Simulation summary

AlN(10-10) surface without adsorbates, recoil ejection of N from the surface, single recoil event of 12.51 eV, N knocked outward at 0° to the surface normal, starting 0.84 Å below the highest atom, 4 N-Al bonds to the substrate, 0.93 nm² supercell at 0 K by r2SCAN molecular dynamics -> instantaneous restoring force experienced by N at time 4.18 fs 3.38 eV/Å, instantaneous restoring force experienced by N at time 8.67 fs 3.81 eV/Å, instantaneous restoring force experienced by N at time 12.77 fs 5.31 eV/Å, instantaneous restoring force experienced by N at time 18.54 fs 2.99 eV/Å, instantaneous restoring force experienced by N at time 25.34 fs 3.11 eV/Å, instantaneous restoring force experienced by N at time 32.28 fs 2.76 eV/Å
TiN(100) surface without adsorbates, recoil ejection of N from the surface, 9.635 eV primary knock-on atom N in the topmost position, 5 N–Ti bonds to the slab, directed along the normal toward vacuum, 0.71 nm² cell, 0 K, one simulation by r2SCAN molecular dynamics -> instantaneous restoring force experienced by N at time 62.61 fs 0.28 eV/Å